Calculated properties

Calculations on a (010) slab of Au2BaSe4Sn (space group C2221, orthorhombic) with DFT (r2SCAN) yield a surface energy σ of 0.31 J m-2.

With DFT (r2SCAN), we obtain for the (21-30) surface of CaRh3Ga2 (space group P6/mmm) a surface energy σ of 1.62 J m-2.

With DFT (r2SCAN), we obtain for a (11-1) slab of N3O2P2Sc (space group P21/c, monoclinic) a surface energy σ of 1.40 J m-2.

Calculations on a (0001) slab of C14Cs3 (space group P-3m1, trigonal) with r2SCAN+rVV10 yield a surface energy σ of 0.17 J m-2.

With DFT (r2SCAN), we obtain for a (111) slab of BeNi6Ta (space group Fm-3m, cubic) a surface energy σ of 2.33 J m-2.

With DFT (r2SCAN), we obtain for the (111) surface of Li3Fe4Ir8Si (space group Pm-3m) a surface energy σ of 2.57 J m-2.

Calculations on a (110) slab of AlLaN2 (space group P4/nmm, tetragonal) with r2SCAN+rVV10 yield a surface energy σ of 1.40 J m-2.

Calculations on the (210) surface of Ge2SiO6 (space group P42/mnm) with DFT (r2SCAN) yield a surface energy σ of 1.47 J m-2.

With r2SCAN+rVV10, we obtain for the (001) surface of PdRuIr2Te8 (space group P-1) a surface energy σ of 0.89 J m-2.

Calculations on a (10-11) slab of Fe4ScTa (space group P-6m2, hexagonal) with DFT (r2SCAN) yield a surface energy σ of 2.54 J m-2.

With r2SCAN+D4, we obtain for a (102) slab of Ge2H2Si5 (space group Aem2, orthorhombic) (remark: may be polar) a surface energy σ of 0.85 J m-2.

With DFT (r2SCAN), we obtain for a (112) slab of Cs4O4Ti (space group P42/nmc, tetragonal) a surface energy σ of 0.21 J m-2.